DFT results

| compound | system | theory | remark | result |
|---|---|---|---|---|
| Ru(0001) surface covered with Me-amd ligands | 1.59 nm² cell, Me-amd: N,N'-dimethylacetamidinate | rev-vdW-DF2 | not checked against measurements; a forced packing, past saturation | ΔEf per adsorbate at θ = 4.4 nm⁻² (ref. CH4(g), NH3(g), H2(g)) 3.64 eV |
| N(CH3)2 adlayer on the Si-terminated TiSi(210) surface (b < c < a) | 0.97 nm² cell | r²SCAN+rVV10//rev-vdW-DF2 | not checked against measurements; the surface itself rearranges; a forced packing, past saturation | ΔEf per adsorbate at θ = 7.2 nm⁻² (ref. CH4(g), NH3(g), H2(g)) 2.56 eV |
| an adlayer of CH3CH(CH3)O on Si-terminated C49-TiSi2(021) (axes a < c < b) | 1.36 nm² cell | RPBE//rev-vdW-DF2 | not checked against measurements; a forced packing, past saturation; lies above a mixture of thinner and denser layers in rev-vdW-DF2 | ΔEf per adsorbate at θ = 6.6 nm⁻² (ref. CH4(g), H2O(g), H2(g)) 3.49 eV |
| layer of Cl adatoms on the Al-terminated (110) surface of Al3Ta | 1.4 nm² cell | rev-vdW-DF2 | not checked against measurements; lies above a mixture of thinner and denser layers in rev-vdW-DF2 | E_f per adsorbate at 5.7 nm⁻² (average, referenced to Cl2(g)) -2.25 eV |